Calculated properties

DFT-r2SCAN gives BaRh2P2 [I4/mmm] a vibrational contribution to the free energy at 50 K of 36 meV per atom, a vibrational contribution to the free energy at 100 K of 32 meV per atom, a vibrational contribution to the free energy at 200 K of 14 meV per atom, a vibrational contribution to the free energy at 298 K of -14 meV per atom, a vibrational contribution to the free energy at 600 K of -143 meV per atom and a vibrational contribution to the free energy at 1000 K of -372 meV per atom.

r2SCAN + SOC gives n-type carriers in rhombohedral Sr₃Sc₄O₉ [R3] a maximum power factor per unit relaxation time (PF/τ) at 300 K of 14 ×10¹⁰ W/(m K² s), a maximum power factor per unit relaxation time (PF/τ) at 600 K of 16 ×10¹⁰ W/(m K² s) and a maximum power factor per unit relaxation time (PF/τ) at 900 K of 14 ×10¹⁰ W/(m K² s).